{"compound": "Ga5ZnSc2", "space_group": "Pbam, no. 55", "method": "r²SCAN", "crystal density [g/cc]": 6.30, "decomposition energy (negative if stable) [meV/atom]": -10, "E_coh per atom [eV atom⁻¹]": 3.48, "density of states at the Fermi level [per eV per atom]": 0.30}
{"compound": "Ag2WO4", "space_group": "Pnnm", "system": "gap: HSE06, wavelength: 589, thickness: 500", "method": "r²SCAN with independent particles and HSE06's gap, at long wavelengths", "independent-particle refractive index in the long-wavelength limit": 2.18, "independent-particle birefringence Δn in the long-wavelength limit": 0.087}
{"compound": "silicon(IV) sulfide", "space_group": "P21/c, no. 14", "method": "r²SCAN+D4", "κ_lat along the a axis at 300 K from the phonon Boltzmann equation in r2SCAN [W/(m K)]": 1.33, "κ_lat,b (300 K, BTE, r2SCAN) [W/(m K)]": 4.55, "lattice contribution to the c-axis thermal conductivity at 300 K from Boltzmann transport theory at the r2SCAN level [W/(m K)]": 7.96, "four-phonon scattering rate of heat-carrying phonons normalized to their total rate at 300 K (Boltzmann equation, r2SCAN functional) [%]": 12.7, "mean free path above which phonons carry half of the heat at 300 K (Boltzmann transport, r²SCAN) [nm]": 19.2, "lattice contribution to the thermal conductivity at 300 K (directional average, single isotope per element, r2SCAN + BTE) [W/(m K)]": 4.60}
{"compound": "PbNa2P2O7", "space_group": "P-1, no. 2", "method": "HSE06+D3", "calculated minimum direct band gap [eV]": 5.64, "calculated electronic band gap Eg with SOC included [eV]": 5.32, "crystal density [g/cc]": 4.63, "decomposition energy (negative if stable) [meV/atom]": -9}
{"compound": "SnLi2SeS2", "space_group": "Cmc21, no. 36", "method": "derived from AMSET without the carriers' screening of phonons (r²SCAN's bands fitted to HSE06's, with spin-orbit coupling), and from the phonons' Boltzmann equation (r²SCAN+rVV10)", "peak p-type ZT at 600 K with the lattice thermal conductivity scaled from 300 K": 0.11}
{"compound": "Ga3Fe5", "space_group": "I4/mmm, no. 139", "method": "r²SCAN", "highest magnetic moment on any atom [μ_B]": 2.80, "magnetic polarization J [T]": 1.44, "absolute DOS spin polarization at EF [%]": 29, "energy of the lowest non-ferromagnetic order relative to the ferromagnetic state [meV per magnetic atom]": 27}
{"compound": "Zr4CuO2", "space_group": "Cmcm", "method": "r²SCAN", "elastic shear modulus [GPa]": 80, "Young's modulus of elasticity [GPa]": 209}
{"compound": "La2GeSi2", "space_group": "Cmcm, no. 63", "method": "r²SCAN", "bulk elastic modulus [GPa]": 73}
{"compound": "Cu2Sc", "space_group": "I4/mmm, no. 139", "method": "r²SCAN", "crystal density [g/cc]": 6.42, "decomposition energy (negative if stable) [meV/atom]": -5, "E_coh per atom [eV atom⁻¹]": 4.18, "density of states at the Fermi level [per eV per atom]": 0.36}
{"compound": "half-Heusler ZnNiSb", "method": "r²SCAN, with independent particles", "thin-film extinction coefficient (k) at λ = 248 nm": 2.52, "film refractive index at 248 nm": 1.99}
{"compound": "GaAuTe2", "space_group": "Ibam, no. 72", "method": "r²SCAN", "elastic shear modulus [GPa]": 12, "Young's modulus of elasticity [GPa]": 30}
{"compound": "MoLuO4", "space_group": "C2/c, no. 15", "method": "HSE", "Λ at κ_cum/κL = 0.5 (HSE06 phonon BTE, 300 K) [nm]": 32.2, "Γ_4ph/Γ_total of heat-carrying modes (300 K, BTE, HSE06) [%]": 5.0}
{"compound": "Mg2ZnO3", "space_group": "P-3m1", "method": "a photodiode's simulation (drift-diffusion, with HSE06's gap and AMSET on r²SCAN's bands)", "bandwidth (BW) as a photodiode [GHz]": 16.28, "bandwidth × quantum efficiency [GHz]": 16.28, "photocurrent density at saturation [A/cm²]": 2748.2, "QE (λ = 193 nm) [%]": 100}
{"compound": "Ti4Fe6O15", "space_group": "P-1, no. 2", "method": "r²SCAN+U", "volume per atom [Å^3/atom]": 10.5}
{"compound": "RuSeS", "space_group": "P213", "method": "r²SCAN", "high-frequency dielectric constant ε∞ (r2SCAN)": 15.47}
{"compound": "NaSn4Se8", "space_group": "P-3m1", "method": "r²SCAN+rVV10", "net transport spin polarization along the majority-spin direction [%]": 0.00, "square root of the Fermi-surface average of v_F² [10⁵ m/s]": 5.15, "smallest unscreened plasma frequency for any polarisation direction [eV]": 0.59, "resistivity × mean free path (ρλ) [10⁻¹⁶ Ω m²]": 44.0, "ρλ along the best axis [10⁻¹⁶ Ω m²]": 30.0, "resistivity–mean free path product along the least favorable axis [10⁻¹⁶ Ω m²]": 672.6}
{"compound": "Al2NbTi3", "space_group": "P-3m1, no. 164", "method": "r²SCAN+rVV10", "formation energy from the elements [eV atom⁻¹]": -0.36}
{"compound": "R-diniobium pentoxide(001) surface", "method": "r²SCAN", "surface energy σ [J/m^2]": 0.62}
{"compound": "RbPSe3", "space_group": "P3121, no. 152", "method": "AMSET without the carriers' screening of phonons (r²SCAN's bands fitted to HSE06's, with spin-orbit coupling)", "p-type carrier mobility at 900 K computed with AMSET [cm² V⁻¹ s⁻¹]": 1, "p-type PF_max (AMSET, 900 K) [μW/(cm K²)]": 2.3, "AMSET thermopower at 900 K for 10¹⁹ cm⁻³ hole doping [μV/K]": 547, "maximum p-type thermoelectric figure of merit at 900 K (assumed κL)": 0.19, "AMSET-calculated p-type mobility at 900 K along the axis with the second-highest mobility [cm² V⁻¹ s⁻¹]": 1, "polar optical phonon scattering rate of holes in the pure crystal at 900 K [per ps]": 693.6}
{"compound": "V2In2O7", "space_group": "C2/m, no. 12", "method": "r²SCAN", "elastic shear modulus [GPa]": 50, "Young's modulus of elasticity [GPa]": 134}
{"compound": "InGa2Te3", "space_group": "C2/m", "system": "temperature: 900, bands: hse06, doping: 19", "method": "Boltzmann transport with scattering in proportion to the density of states (r²SCAN's bands fitted to HSE06's, with spin-orbit coupling)", "thermopower at n = 10¹⁹ cm⁻³ and T = 900 K with a scattering rate proportional to the density of states [μV/K]": -333, "Seebeck coefficient at 900 K and a hole concentration of 10¹⁹ cm⁻³ (scattering rate proportional to the DOS) [μV/K]": 389}
{"compound": "YMoO3", "space_group": "Pnma", "system": "(121) surface", "method": "r²SCAN+U", "ionization potential (IP) [eV]": 4.38}
{"compound": "AlMg2AgS4", "space_group": "I-42m, no. 121", "method": "HSE", "net magnetic moment μ [μB per atom]": 0.00}
{"compound": "Co2BiBP2O10", "space_group": "P21/m, no. 11", "method": "r²SCAN+U", "elastic shear modulus [GPa]": 58, "Young's modulus of elasticity [GPa]": 149}